At the r2SCAN level, SrRh2Sn2 (space group No. 139) shows a computed VBM–CBM gap of 0.0 eV.

At the HSE06 level, the (100) surface plane of Ba2ZnBi2 (space group No. 36) (9.7 Å slab) shows a computed VBM–CBM gap of 0.8 eV.